Calculated properties

Q: What does r2SCAN+rVV10 give for orthorhombic C5H4CuN3O (#62)?
A: The elastic constant (C11) is 25.8 GPa, the elastic constant (C12) is 14.1 GPa, the elastic constant (C13) is 15.1 GPa, the elastic constant (C22) is 30.1 GPa, the elastic constant (C23) is 21.3 GPa and the elastic constant (C33) is 31.6 GPa.